GGA-PBEsol gives Al5 Ir1 Ni2 Rh2 (space group R3m) an average DOS within approximately ±0.2 eV of the Fermi level of 0.439 states/eV per atom.
HSE predicts that the (11-20) surface of PdTe (space group R3m) (11.0 Å film) has an average DOS within approximately ±0.2 eV of the Fermi level of 0.242 states/eV per atom.